First-principles data

Substitutional Hf in Ti (P6$_3$/mmc) was studied in r²SCAN, where its local magnetic moment on Hf equals 0 μ_B and its shortest Hf-Ti interatomic distance equals 2.92 angstrom.